DFT results

Calculations on an isolated Co adatom on Cu(111) whose top layer contains W at a fraction of 1/4 with DFT (PBEsol) (remark: the same calculation in r2SCAN+rVV10 missed its lab check on metal adatoms; functionals disagree on its spin; the added element's arrangement is assumed; one such structure, met by chance) yield an E<sub>ads</sub> (free-atom reference) after it has entered or rearranged the surface of -5.279 eV.
With r2SCAN+rVV10, we obtain for a single Rh adatom at a B step (with a triangular microfacet) of Au(111) (remark: this method missed its lab check on metal adatoms; probably depends on the cell's size; functionals disagree on its spin; one such structure, met by chance) an E<sub>ads</sub> (free-atom reference) after it has entered or rearranged the surface of -4.463 eV.